[r²SCAN on r²SCAN+rVV10 geometries] pristine copper (111) substrate, P atom (bonded to 3 C, and to Cu of the surface) of intact adsorbed PMe3, adsorbed at a surface density of 1.14 × 10¹⁴ per cm²: net Bader charge of the phosphorus atom in the ground state = 1.68 e, final-state partial charge on P from Bader analysis, including the charge of the core hole = 0.37 e, gain in QTAIM electron population of the adsorbate due to the core hole (exaggerates the charge transfer) = 0.61